First-principles data

r²SCAN+U+rVV10 predicts that CoPO3F·3H2O (010) in #2 (H-terminated, with H and F beneath) has a vertical relaxation of surface hydrogen (negative towards the centre of the slab) of -0.14 angstrom. DFT-r2SCAN gives CsCl-type PtZr (100) (terminated by a half-occupied layer of Pt, with Zr beneath) a vertical relaxation of surface platinum (negative towards the centre of the slab) of -0.22 angstrom. r²SCAN+rVV10 gives the (1-10) surface of Te2O3F2 in P-1 (ending in O over O and TeF) a vertical relaxation of surface oxygen (negative towards the centre of the slab) of 0.00 angstrom. r²SCAN+rVV10 gives Al2Te5 (001) in #12 (terminated by a half-occupied layer of Te, with Te and AlTe beneath) a vertical relaxation of surface tellurium (negative towards the centre of the slab) of -0.32 angstrom. DFT-r2SCAN gives PtFe4 (100) in #87 (Fe-terminated, with Fe and Pt beneath) a vertical relaxation of surface iron (negative towards the centre of the slab) of -0.14 angstrom. DFT-r2SCAN gives Pt2Ni (103) in #139 (Pt2Ni-terminated, with Pt2Ni beneath) a vertical relaxation of surface platinum (negative towards the centre of the slab) of -0.01 angstrom and a vertical relaxation of surface nickel (negative towards the centre of the slab) of 0.01 angstrom. r²SCAN+rVV10 predicts that Mg2SrSb2 (0001) in #164 (Mg-terminated, with Sb beneath) has a vertical relaxation of surface magnesium (negative towards the centre of the slab) of -0.23 angstrom. DFT-r2SCAN predicts that the (100) surface of Ti3Sb in Pm-3n (ending in half a plane of Ti over Ti2Sb) has a vertical relaxation of surface titanium (negative towards the centre of the slab) of -0.15 angstrom.